We ran r²SCAN on Sc₃InSe₃S₃ (space group No. 146) (superlattice, 2/2 stacking) (remark: doubtful) and found that its average electron effective mass is 0.81 m₀.
We ran r²SCAN on chalcopyrite copper gallium diselenide and found that its average electron effective mass is 0.08 m₀.
When Ir2Sn2SeS (space group P-1) (4 + 4 superlattice) is calculated with r2SCAN+SOC, the average electron effective mass is 1.67 m₀.
We ran r²SCAN on In3GaTe2S2 (space group Pm) and found that its average electron effective mass is 0.23 m₀.